Simulation summary

Cl1 S1 Tl3 in C2/m, neutral Cl monovacancy (V_Cl), pure-element reservoirs, 30-atom supercell / HSE (remark: doubtful: it includes the strain energy of another functional's geometry) / formation energy E_f 2.56 eV